DFT results

WAs (I41md); GGA-PBEsol; bulk modulus: 222 GPa